Calculated properties

Crystal & Space group & System & Functional & Net spin on the atom (in its Voronoi cell) [electrons] & Net d spin on the atom (in its PAW sphere) [electrons] \\
\hline
monoclinic HfO2 & P21/c & La on Hf's site next to Ta on Hf's site, charge -1, spin 1/2, about C1 symmetry, nucleus: Hf with 7 O at 2.04 to 2.24 Å, 3.5 Å from the atom with the most spin & DFT-HSE06 & 0.003 & 0.002 \\